formula & space group & functional & spectral width of the hyperbolic regime [eV] & mean imaginary part of the interband dielectric function from 800 to 2500 nm \\
\hline
Y2AuZn & P4/mmm & DFT-r2SCAN & 0.00 & 38 \\
Au$_5$AgSc$_4$ & No. 123 & DFT-r2SCAN & 0.00 & 26 \\